Computed values

Ti3VC3 in Cmcm, (001) surface, 6.5 Å film; DFT (LDA); work function 4.45 eV
IrPTe(010) surface in Pmn2₁, No. 31, 14.7 Å thick film; DFT (PBEsol); work function 4.81 eV
Ca₄PdIn(001) surface in C2/c, No. 15, 11.2 Å thick film; r2SCAN+SOC; work function 2.90 eV
Mn₅Co(10-10) surface in P-62m, No. 189, 3.7 Å thick film; PBEsol+SOC (remark: doubtful); work function 4.11 eV
HfNbSn in I4/mmm, (100) surface, 6.0 Å film; rMS-RPBEl; work function 4.11 eV
ordered PtS₁.₂₅Te₀.₇₅ in Pm, No. 6, atomically thin sheet, 2-layer; TASK (remark: doubtful); work function 4.18 eV
Pd₂AsTe, film, in (11-20) orientation,, roughly 8 Å in thickness, outermost Te sites occupied by S; optB88-vdW; work function 5.21 eV
TaRu₂Ge(100) surface in I4/mmm, No. 139, 6.2 Å thick film; DFT (r2SCAN); work function 4.50 eV